Task: estimate the DFT-HSE06 result for TaWPd6 in Cmmm.
Answer: longitudinal speed of sound in a polycrystal 5.165 km/s, transverse speed of sound in a polycrystal 2.641 km/s and elastic Debye temperature 358.3 K

Q: What does DFT-PBEsol give for La4NiPt3Bi4 in P-43m?
A: The bulk modulus is 86 GPa.

Q: What does DFT-PBEsol give for Hf2Ta3VC4 in C2 (remark: doubtful: it relaxed to a cell whose proportions differ from the given one's by over 8%)?
A: The bulk modulus is 222 GPa.

Q: What does HSE06+D3 give for PbBrI in R-3m (at 2 GPa) (remark: without LO-TO splitting)?
A: The top optical phonon is 145 cm-1.

Task: estimate the DFT-r2SCAN result for Ti3ZnN in Pm-3m.
Answer: lattice constant a 4.086 Å, density 5.428 g/cm³ and mean distance to the nearest neighbour 2.212 Å

Q: What does DFT-HSE06 give for HfTiGaC in P-3m1?
A: The density of states within about 0.2 eV of the Fermi level is 0.240 states/eV per atom.

Q: What does DFT-r2SCAN give for TaAu5 in Amm2?
A: The density of states within about 0.4 eV of the Fermi level is 0.372 states/eV per atom.

Q: What does DFT-r2SCAN give for HfPdCu4 in F-43m?
A: The energy of formation is -0.33 eV/atom.